DFT results

crystal	symmetry	system	theory	remark	result
aluminum arsenide	F4̄3m	substitutional Zn on the Al site at the As-core 90° Shockley partial, Burgers vector 1/6⟨112⟩, line along ⟨110⟩, glide plane (111), core structure: glide set, with the double-period reconstruction, one defect per 16.1 Å of line	dielectric-dependent r²SCAN hybrid on r²SCAN geometries	the same calculation in r2SCAN missed its lab check in Si; includes the potential of a charged line, which depends on the cell	binding energy to the dislocation in charge state -1 (positive = attractive) 0.69 eV
hexagonal lanthanum(III) oxide	P3̄m1	C at the O position (C_O), charge 0, spin 1, on the O site with 6 La at a mean 2.73 Å, about C2h symmetry, nucleus: O with 4 La at 2.37 to 2.43 Å, 3.14 Å from the atom with the most spin, mean of 4 alike	HSE06	-	PAW-sphere p spin population of the atom 0.015 electrons
C diffusion along the (112̄3)[11̄00] symmetric tilt grain boundary in hcp Ru	-	-	RPBE	the same calculation in r2SCAN missed its lab check	segregation energy relative to the most stable site in bulk Ru (negative = favourable) -1.06 eV
gaseous SnH3(hmds)⁻	-	doublet, anion of: (bis(trimethylsilyl)amido)trihydridotin	ωB97X-D3(BJ)	-	largest hydrogen–tin–nitrogen bond angle 163 degrees
the reaction Rh(acac)(cod)* → Rh(cod)* + acac* on Rh(111) precovered with 7.6 O per nm²	-	1.57 nm² cell, acac: acetylacetonate, cod: 1,5-cyclooctadiene	harmonic transition-state theory on RPBE//rev-vdW-DF2	the layer rearranges into a higher form than its reference, and a lower one may exist; the layer has a lower arrangement that the search missed; the search may have missed a lower arrangement of the layer; may be too fast, as any rise to the separated fragments isn't counted; the reactant is unbound in this method, so this means little	log10 of the rate constant of the forward reaction in s⁻¹ at 200 °C 0.0; log10 of the rate constant of the forward reaction in s⁻¹ at 300 °C 2.3; log10 of the rate constant of the forward reaction in s⁻¹ at 400 °C 4.0
bare Co(0001)	-	surface Co atom (bonded to 9 Co, and to F of the adsorbate; 0.1 Å above the adsorbate-free surface's top heavy atom; one of 6 alike) beside intact adsorbed WF6, coverage 1.19 per nm²	r²SCAN+rVV10	partly dissociated, with a bond stretched by over 18%	shortest Co-Co bond distance 2.43 Å; length of the longest cobalt–cobalt bond 2.52 Å; Co(surface)-F(adsorbate) bond distance 2.13 Å
Si-site N complexed with H in the vicinity of the Si(001)–Si₄O₅N₂ interface	-	depth in Si = 7.3 Å, relative to interface 1	HSE06	one site in one model; this method missed its lab check	Fermi contact coupling of 29Si at the atom carrying the most spin, charge state +1 -96.2 MHz
α-cristobalite SiO₂(101) with 4.9 Q3 silanols (single Si-OH) per nm²	-	reaction O-H* + Sb(NMe2)3 → O-Sb(NMe2)2* + HNMe2 (first ligand exchange), surface cell area 1.63 nm²	r²SCAN+rVV10	this method missed its lab check on barriers; a barrierless path may exist	surface reaction barrier from the adsorbed reactant, E_act 0.14 eV; ETS relative to separated reactants -0.92 eV; reverse reaction barrier measured from an intermediate 0.25 eV; overall activation energy, largest rise from any state to a later one, with desorption included 0.14 eV